Simulation summary

DFT-r2SCAN run on Mg4ZnCdO6 in C2, no. 5, +1% strain applied along the [010] axis finished: volume = 10 Å^3/atom
r²SCAN+D3(BJ) run on carbon bisulfide (CS2) in Pnma, no. 62 (remark: doubtful) finished: CBM effective mass = 1.47 m0
GFN1-xTB (tight binding) run on TaMo3Se8 in Imm2, no. 44 (remark: doubtful: it relaxed to a cell whose proportions differ from the given one's by over 8%) finished: DOS within ~0.4 eV of E_F = 0.392 states/eV per atom
r²SCAN+D4 run on C11H24Cl6Ga2Te2 in P-1, no. 2, P = 1 GPa finished: volume = 12 Å^3/atom
B3PW91 run on UO2Br in Cmcm, no. 63, +2.4% strain along [100], no Poisson relaxation (remark: doubtful) finished: calculated bandgap energy = 2.5 eV
PBEsol+SOC run on Hf3VFe4 in P4/mmm, no. 123 finished: net magnetization = 0.1 Bohr magnetons per atom
MACE-MPA-0 (machine-learned potential) run on CoIrGe2 in P2_1, no. 4 (remark: without LO-TO splitting) finished: highest Γ-point phonon frequency = 275 1/cm
r²SCAN+D3(BJ) run on AsFBr2 in Cm, no. 8, lattice fixed to that of AsFCl2 (remark: doubtful: it relaxed to a cell whose proportions differ from the given one's by over 8%) finished: CBM effective mass = 0.88 m0
r²SCAN+D3(BJ) run on Sn3S2Se2Te2 in P3m1, no. 156 (remark: doubtful) finished: volume = 27 Å^3/atom
DFT-HSE06 run on spinel nickel orthogermanate, -3% strain applied along the [110] axis finished: net magnetization = 0.6 Bohr magnetons per atom
DFT-HSE06 run on Sn3Pb3S2Te4 in Pm, no. 6 finished: volume = 31 Å^3/atom
HSE12s run on URh2Ge2 in I4/mmm, no. 139, +0.8% strain applied along the [100] axis finished: DOS within ~0.4 eV of E_F = 0.352 states/eV per atom, max. atomic spin moment m_s = 2.107 Bohr magnetons
WC run on D022 VAl3 in I4/mmm, +2.4% shear strain between [100] and [001] finished: reflectivity R(λ = 589 nm) = 55.13 %, RI at 589 nm = 5.192, optical extinction coefficient at a wavelength of 589 nm = 2.819, RI at 193 nm = 0.859, optical extinction coefficient at a wavelength of 193 nm = 3.141
DFT-PBEsol run on Cu2SnTe3 in Imm2, no. 44, +1% isotropic strain within the (010) plane finished: DOS within ~0.2 eV of E_F = 0.156 states/eV per atom, strain energy per atom = 1.666 meV/atom, mean in-plane stress σ_∥ (positive = tensile) = 0.939 GPa
DFT-r2SCAN run on Cd2PtSn in Cmc2_1, no. 36, +0.5% strain applied along the [001] axis finished: volume = 21 Å^3/atom
SevenNet-0 (machine-learned potential) run on GdCN2F in Cmcm, no. 63 (remark: without LO-TO splitting) finished: highest Γ-point phonon frequency = 2039 1/cm
DFT-r2SCAN run on Nb2W2CN2 in P1, no. 1 finished: calculated bandgap energy = 0.0 eV
MACE-MPA-0 (machine-learned potential) run on Ce2Rh3Al in R-3m, no. 166 finished: min. optical phonon freq. at Γ (imag. as negative) = 66.72 1/cm
DFT-HSE06 run on AlSe2 in P1, no. 1, lattice fixed to that of GaSe2 finished: mean nearest-neighbour distance = 2.356 Å, ⟨d⟩ from the Al site to its 4 NNs = 2.417 Å
SevenNet-0+D3(BJ) (machine-learned potential) run on MgLa2O4 in Cmce, no. 64 finished: formation energy from the elements = -3.3 eV/atom
r²SCAN+D3(BJ) run on Sb2STe2 in Cm, no. 8, P = 4.5 GPa finished: longest Te bond length in the first coordination shell = 3.187 Å, dilatation ΔV/V = -12.36 %
r²SCAN+D3(BJ) run on VMoS2Se2 in R3m, -0.8% biaxial strain in the (0001) plane finished: DOS within ~0.2 eV of E_F = 0.147 states/eV per atom, electron spin polarization in an energy window around E_F = -64.35 %, max. atomic spin moment m_s = 0.998 Bohr magnetons, strain energy per atom = 1.855 meV/atom, mean in-plane stress σ_∥ (positive = tensile) = -1.920 GPa
DFT-PBEsol run on Mn4Pt2CuAg in C222, no. 21, +2% isotropic strain within the (001) plane finished: DOS within ~0.2 eV of E_F = 0.423 states/eV per atom, electron spin polarization in an energy window around E_F = -2.41 %, max. atomic spin moment m_s = 3.545 Bohr magnetons, strain energy per atom = 10.84 meV/atom, mean in-plane stress σ_∥ (positive = tensile) = 6.112 GPa
DFT-HSE06 run on Sn2SeTe, sheet, +2% biaxial strain in its plane finished: calculated bandgap energy = 1.4 eV
DFT-PBEsol run on La2ZnSb4 in P-4m2, no. 115 finished: volume = 28 Å^3/atom
r²SCAN+D3(BJ) run on C3ClN in P2_1/m, no. 11 finished: CBM effective mass = 1.15 m0
HSE12s run on GdVO4 in P2/c, on the lattice of GdTaO4 (remark: doubtful) finished: CBM effective mass = 2.21 m0
DFT-r2SCAN run on AgInTeSe in C2 finished: volume = 31 Å^3/atom
DFT-PBEsol run on Zr4TlCdC2 in P-6m2 finished: reflectivity R(λ = 589 nm) = 49.74 %, RI at 589 nm = 3.142, optical extinction coefficient at a wavelength of 589 nm = 2.802, RI at 193 nm = 1.662, optical extinction coefficient at a wavelength of 193 nm = 2.291
MACE-MPA-0 (machine-learned potential) run on Nb4C5 in I4/m, no. 87 finished: VRH shear modulus G = 112.2 GPa, Hill Young's modulus E_H = 284.2 GPa, C11 = 344.9 GPa, C12 = 72.01 GPa, C13 = 146.5 GPa, C33 = 450.5 GPa
rev-vdW-DF2 run on Sn5Ge3O8 in P4mm, no. 99, +2.4% isotropic strain within the (001) plane finished: unit-cell parameter a = 3.846 Å, c = 18.42 Å, density = 5.726 g/cm³, mean nearest-neighbour distance = 2.190 Å, shortest Sn nearest-neighbour distance = 2.243 Å, longest Sn bond length in the first coordination shell = 2.252 Å
DFT-r2SCAN run on Hf3MnPd12 in P4/mmm, no. 123, +4.5% shear, axes [001] and [110] finished: DOS within ~0.4 eV of E_F = 0.319 states/eV per atom, electron spin polarization in an energy window around E_F = 4.70 %, strain energy per atom = 10.34 meV/atom, shear stress = 4.722 GPa